{"formula": "ordered Cd0.25Zn0.75O", "sg": "P3m1", "case": "(11-20) face, 8.2 Å thick film", "xc": "r2SCAN meta-GGA", "ionization energy [eV]": 6.06}
{"formula": "TiVCN", "sg": "P4/mmm", "case": "(110) face, 10.4 Å thick film", "xc": "WC", "density of states within about 0.2 eV of the Fermi level [states/eV per atom]": 0.586}
{"formula": "Sn2HfGeN4", "sg": "Cm", "case": "aluminum substituting for germanium, 1 of 4 replaced", "xc": "DFT (PBE)", "substitution energy [eV]": -1.64}
{"formula": "TiW", "sg": "Cmmm", "case": "(010) face, 13.7 Å thick film", "xc": "DFT (PBEsol)", "remark": "doubtful: it includes the strain energy of another functional's geometry", "surface energy [J/m2]": 2.67}
{"formula": "Ba5Ta2Nb2O15", "sg": "P-3m1", "xc": "DFT (PBE)", "mean electron mass [m_e]": 0.85}
{"formula": "ordered Sn0.25Si0.75", "sg": "R-3m", "case": "neutral interstitial tin, periodic cell with 32 atoms", "xc": "WC", "density of states within about 0.4 eV of the Fermi level [states/eV per atom]": 0.165}
{"formula": "TaRhTe4", "sg": "Pmn2_1", "case": "atomically thin sheet, layer count 2", "xc": "PBE+D3(BJ)", "work function [eV]": 4.44}
{"formula": "ordered Sc0.75In0.25N", "sg": "Cmmm", "case": "neutral nitrogen vacancy (next to 1 In and 5 Sc), periodic cell with 32 atoms", "xc": "DFT (PBEsol)", "remark": "doubtful", "net spin moment of the cell [μB]": 0.325, "largest spin moment on one atom [μB]": 0.031}
{"formula": "AuAgSn2", "sg": "P-3m1", "case": "(10-10) surface, 7.4 Å film", "xc": "DFT (PBE)", "density of states within about 0.2 eV of the Fermi level [states/eV per atom]": 0.561}
{"formula": "ordered PbSnI3.5Br0.5", "case": "atomically thin sheet", "xc": "HSEsol", "remark": "doubtful: it includes the strain energy of another functional's geometry", "energy of mixing from PbSnBr4 and PbSnI4 as such sheets [meV/atom]": 1.704}
{"formula": "LaAlNb2O8", "sg": "Cm", "xc": "HSE06 hybrid DFT", "calculated band gap [eV]": 4.46}
{"formula": "TiGaO3", "sg": "R3c", "xc": "revTPSS", "net moment [μB/atom]": 0.20}
{"formula": "MoSi2-type Ti2Zn", "xc": "DFT (PBEsol)", "volume [Å³/atom]": 15.7}
{"formula": "ordered In0.5Ga0.5S", "sg": "R3m", "case": "atomically thin sheet, 1-layer-thick film", "xc": "PET-MAD-S 1.6 (machine-learned potential)", "remark": "doubtful: it includes the strain energy of another functional's geometry", "energy of formation [eV/atom]": -0.71}
{"formula": "iridarsenite (IrAs2)", "sg": "P21/c", "case": "(010) surface, 6.1 Å film", "xc": "r2SCAN meta-GGA", "surface energy [J/m2]": 1.37}
{"formula": "HgGaAlO4", "sg": "R3m", "xc": "DFT (PBEsol)", "bulk modulus [GPa]": 170}